Simulation summary

Q: What does RPBE give for an ordered alloy formed by replacing 1 out of every 16 Ru atoms with Cr in Ru [No. 194] (neutral Ru₁₅Cr supercell, space group P6̄m2, uniaxial tension along [0001], all other stress components relaxed)?
A: The true stress at 1% tensile strain is 4.98 GPa, the true stress at 2.5% tensile strain is 11.9 GPa, the true stress at 5% tensile strain is 21.9 GPa, the true stress at 7.5% tensile strain is 30.1 GPa, the true stress at 10% tensile strain is 35.2 GPa and the true stress at 11.3% tensile strain is 35.4 GPa.

Q: What does r2SCAN+rVV10//rev-vdW-DF2 give for the dissociation of adsorbed O₂ into 2 O adatoms on Ir(111) at a Cp coverage of 1.2 nm⁻² (slab area 1.61 × 10⁻¹⁴ cm² per cell) (remark: the same calculation in rev-vdW-DF2 missed its lab check on clean surfaces' barriers; the clean surface's cell may differ in width)?
A: The transition-state energy relative to that on the clean surface, both referenced to the gas phase is -0.05 eV.

Task: estimate the harmonic transition-state theory on rev-vdW-DF2 result for the reaction HI* → H* + I* on Al-terminated θ-CuAl2(001) precovered with 6.8 I per nm² (slab area 1.46 × 10⁻¹⁴ cm² per cell) (remark: this method missed its lab check on clean surfaces' barriers; the surface itself rearranges; the barrier may be too low, as DFT didn't follow the whole path).
Answer: log10(k1/s⁻¹), forward step, T = 200 °C 5.3, log10(k1/s⁻¹), forward step, T = 300 °C 6.5, log10(k1/s⁻¹), forward step, T = 400 °C 7.4, 300 °C reverse rate constant per site at unit coverages, log10(k/s⁻¹) 6.0 and log10 of the reactive sticking coefficient at 300 °C, neglecting site blocking by the layer -6.0

Task: estimate the r2SCAN+rVV10 result for the band of the Hf-O stretch of O bonded to C and Hf (mixed with the skeletal bend at O bonded to C and Hf; one mode per cell) at the reacting site after the step O-HfCl3* + glycol → O-HfCl2(OCH2CH2OH)* + HCl (earlier: HfCl4 binds at O-H and loses Cl as HCl) on alpha-cristobalite SiO₂ (101) surface carrying 4.9 × 10¹⁴ single silanols/cm² (computational cell 1.6 nm² in area) (remark: the product may have lower forms).
Answer: mean length of the bonds involved in the stretch 1.985 angstrom, axial component of the bond's Cartesian interatomic force constant 15.0 eV/Å² and proportion of the band due to the named motion 57 %

Q: What does RPBE on r2SCAN+rVV10 geometries give for a single Ga atom on free-standing 1H-MoS₂ monolayer with a double O_S substitution at one S column (remark: not checked against measurements)?
A: The cross-layer diffusion barrier starting at the landing site is 5.06 eV.

Task: estimate the r2SCAN+rVV10 result for the ligand transfer F* + AlCl(CH3)2 → CH3* + AlFCl(CH3), which hands CH3 to a top Al atom (originally bonded to 2 O and 2 F; already with 2 CH3 in place of as many F) on fluorinated alpha-Al₂O₃(0001), 10.2 F/nm² (periodic surface cell, 1.37 nm² in area) (remark: this method missed its lab check on barriers; a lower path may exist; the barrier may be largely the molecule's release from another site; the starting surface has a lower form).
Answer: intrinsic barrier from the adsorbed state 2.71 eV, transition-state energy relative to the separated reactants 1.13 eV and reverse barrier from the adsorbed products 0.41 eV

Q: What does PBEsol on r2SCAN geometries give for a Li interstitial defect in orthorhombic Mo₂C [No. 60] (remark: not checked against measurements)?
A: The solution energy of Li relative to bulk Li is 2.96 eV.

Q: What does HSE06-D3(BJ)//r2SCAN+rVV10 give for the reaction SiH2(g) → SiH2* (addition to dangling bonds; the Si atom bridges the two sites) at two neighbouring top atoms (bare C and bare C) on otherwise H-passivated C(111) diamond surface (slab model with a 0.88 nm² lateral cell) (remark: not checked against measurements; a structure isn't fully relaxed; its electronic state is in doubt; one of the step's bonds has already formed)?
A: The adsorption energy of the reactant before it reacts (negative values mean binding) is -2.95 eV.

Task: estimate the LAK on r2SCAN geometries result for Se-doped InSb (F-43m, 9.0×10²⁰ cm⁻³, 6.25% of Sb sites substituted) (regular array of uncharged dopant atoms, r2SCAN+rVV10-optimized cell of the undoped host, spin-orbit effects omitted) (remark: not checked against measurements).
Answer: VBM energy of the doped crystal relative to the pristine VBM, after alignment at the host cores -0.127 eV, Bloch character retained by the valence band edge 94 %, Se contribution to the valence band maximum 1.9 %, conduction-band shift ΔEc relative to the undoped crystal, aligned at the host cores -0.290 eV, unfolded spectral weight of the conduction band minimum 92 % and Se character of the CBM 2.8 %

Task: estimate the r2SCAN-D4//ωB97X-D3(BJ) result for the ligand redistribution SiH(CH₃)₃(g) + SiH₄(g) → SiH₂(CH₃)₂(g) + SiH₃CH₃(g) (remark: not checked against measurements).
Answer: heat of reaction ΔH at 298 K 4.3 kJ mol⁻¹

Task: estimate the r2SCAN-D4//ωB97X-D3(BJ) result for the reaction of ZrCl₄ with HBr to form ZrBrCl₃ and HCl in the gas phase (remark: the same calculation in ωB97M-V missed its lab check on transition metals' reaction enthalpies).
Answer: heat of reaction ΔH at 298 K 1.5 kJ mol⁻¹

Q: What does LAK with a full core hole on r2SCAN geometries give for an O atom (of a hydroxyl; neighbours Ga at 1.95 Å (which has 4 O), Zn at 1.98 Å (4 O); H at 1.002 Å; 1.0 Å from the defect) at interstitial H (charge +1; as a hydroxyl; nearest metals Ga at 2.3 Å, Zn at 2.3 Å, Zn at 2.7 Å, Ga at 2.8 Å and In at 3.0 Å) in low-density non-crystalline InGaZnO₄ (mass density 5.53 g/cm³) (1 eV broadening applied, energy calibrant: measured ZnO peak) (remark: such values missed their lab check; a learned potential made the glass)?
A: The O K-edge absorption onset at a cross section of 0.25 Mb is 533.25 eV, the center of gravity of the O K-edge absorption from 528 to 548 eV is 539.28 eV, the location of the 1st of 2 maxima in the O K-edge absorption cross-section is 536.9 eV and the position of the 2nd of 2 oxygen K-edge absorption peaks is 539.5 eV.

Task: estimate the DD-PBE0 on HSE06 geometries result for Cr on Al's site in wurtzite AlN [P63mc] (charge -2, spin 5/2, about C3v symmetry, nucleus: N with 3 Al at 1.82 Å and 1 Cr at 2.13 Å, 2.13 Å from the atom with the most spin).
Answer: isotropic part of the nitrogen-14 hyperfine tensor -1.43 MHz, ¹⁴N anisotropic hyperfine constant b (A∥ = a + 2b) -0.26 MHz, ¹⁴N quadrupole coupling constant e²qQ/h 0.07 MHz and net unpaired spin inside the atomic Voronoi polyhedron 0.066 electrons

Q: What does binary-encounter-Bethe (BEB) theory on G0W0 levels//ωB97X-D3(BJ) give for gaseous Zn(dmp)2 (name: bis(3-dimethylaminopropyl)zinc) (remark: this method missed its lab check)?
A: The maximum of the total ionization cross section σ_ion(E) for electron collisions is 37.2 Å².

Q: What does PBEsol + non-self-consistent spin-orbit coupling on rescaled r2SCAN geometries give for a freestanding nanowire (growth direction [110], diameter 0.77 nm) of cubic AuAl₂ [No. 225] (11 atoms/cell, cell formula Al₇Au₄)?
A: The electronic density of states at the Fermi energy, N(EF) is 0.590 states/(eV atom).

Task: estimate the DD-r2SCAN result for W on Hf's site next to interstitial H in HfZrO4 [Pc] (net spin 1 μB at charge -2 and 0 μB at charge -3, in a metastable form at charge -2) (remark: such values missed their lab check).
Answer: vertical luminescence energy for conduction-band electron capture, initial defect charge -2 0.10 eV and vertical excitation energy from the defect level to the CBM, initial charge state -3 2.05 eV